r2SCAN run on CoMn2N2 [I4/mmm] finished: ΔE_f = -0.39 eV per atom
r2SCAN run on CuPd2S4 [Cmmm] finished: ΔE_f = -0.33 eV per atom
r2SCAN run on HfIrPt [Cmcm] finished: ΔE_f = -0.97 eV per atom
r2SCAN run on GdIr2Si2 [P4/nmm] finished: ΔE_f = -1.12 eV per atom
r2SCAN+U run on CoIn2O4 [Fd-3m] finished: ΔE_f = -1.71 eV per atom
r2SCAN run on ZrMn2Al10 [Cmcm] finished: ΔE_f = -0.25 eV per atom
r2SCAN run on La2CoPd3As4 [P-4m2] finished: ΔE_f = -0.92 eV per atom
r2SCAN run on Sc2Co2CuZn5 [P4/mbm] finished: ΔE_f = -0.15 eV per atom
r2SCAN run on ZrVSi [P4/nmm] finished: ΔE_f = -0.81 eV per atom
r2SCAN run on La2PdPt4Sb3 [P-4m2] finished: ΔE_f = -0.94 eV per atom
r2SCAN run on Sc6SnAs2S3 [C2/m] finished: ΔE_f = -1.67 eV per atom
r2SCAN run on Sc2HfN3 [P-3m1] finished: ΔE_f = -2.15 eV per atom
r2SCAN run on La3Ni2Ga [P21/c] finished: ΔE_f = -0.37 eV per atom
r2SCAN run on Mo2Rh5Pt [Amm2] finished: ΔE_f = -0.27 eV per atom
r2SCAN run on LaRuGa5 [P4/mmm] finished: ΔE_f = -0.48 eV per atom
r2SCAN run on Zr4Al2S [C2/m] finished: ΔE_f = -0.83 eV per atom
r2SCAN+U run on Li2NiGaO4 [P2/m] finished: ΔE_f = -1.87 eV per atom
r2SCAN run on Dy2Ni2In [Cmmm] finished: ΔE_f = -0.57 eV per atom
r2SCAN run on MnAu4In [P4/mmm] finished: ΔE_f = -0.21 eV per atom
r2SCAN run on VPd6Te [P4/mmm] finished: ΔE_f = -0.23 eV per atom
r2SCAN run on TaMoCN [Imm2] finished: ΔE_f = -0.71 eV per atom
r2SCAN run on Pd12CuBi3 [P4/mmm] finished: ΔE_f = -0.20 eV per atom
r2SCAN run on LaScGa2 [P4/mmm] finished: ΔE_f = -0.64 eV per atom
r2SCAN+U+rVV10 run on CoAlCl6 [C2] finished: ΔE_f = -1.25 eV per atom